First-principles data

Within r²SCAN+rVV10, a surface Ta atom (bonded to 4 N, and to Se of the adsorbate; 0.6 Å below the adsorbate-free surface's top heavy atom) beside reacted H2Se (split into HSe (on Ta) and H (on N)) on TaN(100) (cubic, clean, distorted) (at a coverage of 0.65/nm²) (remark: the thin slab distorts; the surface is metastable, as it has a lower form; other products may be lower) is found to have a length of the shortest tantalum–nitrogen bond of 2.21 Å, a longest Ta–N bond of 2.29 Å and a Ta–Se bond length to the adsorbate of 2.96 Å.
A Ta atom (in C10H31N5Ta; bonded to 5 N, and to O of the surface) of reacted Ta(NMe2)5 (turned into C10H31N5Ta (with H from the slab, on O)) on hydroxylated anatase TiO2(001), with 4.7 terminal OH per nm² (coverage 0.78 per nm²) was studied in r²SCAN+rVV10 (remark: the real surface's full reconstruction is left out; other products may be lower), where its length of the shortest tantalum–nitrogen bond equals 2.00 Å, its longest Ta–N bond equals 2.48 Å, its adsorbate–substrate bond distance d(Ta–O) equals 2.20 Å and its z coordinate relative to the highest non-hydrogen atom of the slab without adsorbate equals 2.5 Å.